Formula	Symmetry	System	Method	Remark	Highest zone-center phonon frequency [cm⁻¹]
gamma-iron disilicide	-	+0.5% (111) biaxial strain	MACE-MPA-0 (machine-learned potential)	without LO-TO splitting	274
cubic RbCs2AsF6	Fm-3m	-	HSE12s+SOC	without LO-TO splitting	491
monoclinic AuKRbAs	P2_1/m	-	r2SCAN+D3(BJ)-ATM	without LO-TO splitting	211
trigonal Ag2Rh3Sb	P-3m1	-	PET-OMAD-S (machine-learned potential)	without LO-TO splitting	216
monoclinic CrTiAg2S4	P2/m	-	r²SCAN	doubtful; without LO-TO splitting	433
rhombohedral Zn3Mg2O5	R3m	-	rigid-ion Morse (force field)	without LO-TO splitting	710
rhombohedral Zn3Be2Se3Te2	R3m	-	PBEsol	without LO-TO splitting	522
tetragonal AgBa2SbO6	I4/m	-	PBEsol	without LO-TO splitting	655